amorphous oxide of Ga and Zn in the atomic ratio 5:1, O atom (neighbours Ga at 1.86 Å (which has 4 O), Ga at 1.89 Å (4 O), Zn at 1.99 Å (4 O); 2.47 Å from the defect) at an O vacancy (charge +2; the missing O was bonded to 2 Ga and 1 Zn; nearest metals Zn at 2.1 Å, Ga at 2.4 Å, Ga at 2.6 Å, Ga at 2.9 Å and Ga at 3.2 Å), spectrum broadened by 1 eV, photon energies calibrated using the experimental ZnO peak
functional: r2SCAN with half a core hole
remark: not checked against measurements; a learned potential made the glass
cross section at the 1st of 2 maxima in the O K-edge NEXAFS spectrum: 1.54 Mb
σ$_{peak}$ (O K-edge, 2nd of 2 peaks): 0.59 Mb

underdense amorphous InGaZnO$_{4}$ of density 5.53 g/cm³, O atom (neighbours Ga at 1.81 Å (which has 4 O), In at 2.11 Å (6 O), In at 2.34 Å (5 O); 3.36 Å from the defect) at an O vacancy (charge +2; the missing O was bonded to 1 Ga and 2 Zn; nearest metals Zn at 2.3 Å, Ga at 2.3 Å, Ga at 3.0 Å, Zn at 3.2 Å and Ga at 3.8 Å), spectrum broadened by 1 eV, photon energies calibrated using the experimental ZnO peak
functional: r2SCAN with a full core hole
remark: not checked against measurements; a learned potential made the glass; includes a lasting rearrangement of the glass
cross section at the 1st of 3 maxima in the O K-edge NEXAFS spectrum: 1.16 Mb
σ$_{peak}$ (O K-edge, 2nd of 3 peaks): 0.66 Mb
O K-edge absorption cross section at the 3rd of 3 peaks: 0.41 Mb

amorphous phase of In-Ga-Zn-O with 1:3:6 cation stoichiometry, O atom (neighbours Zn at 1.95 Å (which has 4 O), In at 2.11 Å (6 O), In at 2.13 Å (5 O)), defect-free quenched configuration #7, spectral broadening 1 eV, measured ZnO peak used as the energy calibration standard
functional: r2SCAN with half a core hole
remark: not checked against measurements; a learned potential made the glass
cross section at the 1st of 3 maxima in the O K-edge NEXAFS spectrum: 0.75 Mb
σ$_{peak}$ (O K-edge, 2nd of 3 peaks): 1.08 Mb
O K-edge absorption cross section at the 3rd of 3 peaks: 0.48 Mb

amorphous In-Ga-Zn oxide (In:Ga:Zn = 2:1:3), O atom (neighbours Zn at 1.94 Å (which has 5 O), Zn at 1.95 Å (4 O), Zn at 1.98 Å (4 O), Ga at 2.24 Å (5 O)), defect-free, quenched sample 5, 1 eV broadening, energy scale calibrated to ZnO's measured peak
functional: LAK with a full core hole on r2SCAN geometries
remark: not checked against measurements; a learned potential made the glass
cross section at the 1st of 2 maxima in the O K-edge NEXAFS spectrum: 1.26 Mb
σ$_{peak}$ (O K-edge, 2nd of 2 peaks): 0.52 Mb

amorphous oxide of Ga and Zn in the atomic ratio 1:5, O atom (neighbours Ga at 1.85 Å (which has 4 O), Zn at 1.95 Å (4 O), Zn at 1.98 Å (4 O), Zn at 2.29 Å (5 O)), defect-free quenched configuration #6, spectral broadening 1 eV, measured ZnO peak used as the energy calibration standard
functional: LAK with a full core hole on r2SCAN geometries
remark: not checked against measurements; a learned potential made the glass
cross section at the 1st of 3 maxima in the O K-edge NEXAFS spectrum: 1.09 Mb
σ$_{peak}$ (O K-edge, 2nd of 3 peaks): 1.01 Mb
O K-edge absorption cross section at the 3rd of 3 peaks: 0.45 Mb

amorphous phase of In-Ga-Zn-O with 1:4:1 cation stoichiometry, O atom (neighbours Ga at 1.81 Å (which has 4 O), Ga at 1.82 Å (4 O), Zn at 2.03 Å (5 O)), defect-free quenched configuration #3, spectral broadening 1 eV, measured ZnO peak used as the energy calibration standard
functional: LAK with a full core hole on r2SCAN geometries
remark: not checked against measurements; a learned potential made the glass
cross section at the 1st of 3 maxima in the O K-edge NEXAFS spectrum: 1.15 Mb
σ$_{peak}$ (O K-edge, 2nd of 3 peaks): 0.65 Mb
O K-edge absorption cross section at the 3rd of 3 peaks: 0.44 Mb

amorphous In-Ga-Zn oxide (In:Ga:Zn = 1:1:2), O atom (neighbours Ga at 1.86 Å (which has 4 O), In at 2.07 Å (6 O), In at 2.09 Å (5 O)), defect-free, quenched sample 8, 1 eV broadening, energy scale calibrated to ZnO's measured peak
functional: LAK with a full core hole on r2SCAN geometries
remark: not checked against measurements; a learned potential made the glass
cross section at the 1st of 3 maxima in the O K-edge NEXAFS spectrum: 1.11 Mb
σ$_{peak}$ (O K-edge, 2nd of 3 peaks): 0.76 Mb
O K-edge absorption cross section at the 3rd of 3 peaks: 0.56 Mb

amorphous oxide of In and Ga in the atomic ratio 1:5, O atom (of a hydroxyl; neighbours Ga at 1.95 Å (which has 4 O), Ga at 2.24 Å (5 O), In at 2.24 Å (6 O); H at 0.995 Å; 0.99 Å from the defect) at interstitial H (charge +1; as a hydroxyl; nearest metals Ga at 2.4 Å, Ga at 2.5 Å, Ga at 2.6 Å, In at 2.8 Å and Ga at 2.8 Å), spectrum broadened by 1 eV, photon energies calibrated using the experimental ZnO peak
functional: r2SCAN with half a core hole
remark: not checked against measurements; a learned potential made the glass
cross section at the 1st of 2 maxima in the O K-edge NEXAFS spectrum: 0.77 Mb
σ$_{peak}$ (O K-edge, 2nd of 2 peaks): 1.61 Mb